First-principles data

| Compound | Case | Functional | Remark | Average initial-state O 1s BE shift vs. the same atoms in the defect-free cell [eV] |
|---|---|---|---|---|
| amorphous InGaZnO4 | 12 O atoms (those within 4 Å of the defect) at an O vacancy holding one H (charge +1; as H on metal; the missing O was bonded to 2 In and 1 Ga; nearest metals Ga at 1.8 Å, In at 2.2 Å, In at 3.0 Å, Ga at 3.7 Å and Ga at 3.7 Å) | r2SCAN meta-GGA | not checked against measurements; a learned potential made the glass; without the cell's charged background, about 0.2 eV higher per unit of positive charge | 0.11 |